Computed values

AM05 predicts that CsH<sub>5</sub>P<sub>2</sub>O<sub>8</sub> (space group P-1, No. 2) ((100) biaxial strain, ε = -1.5%) has a calculated electronic band gap of 5.85 eV.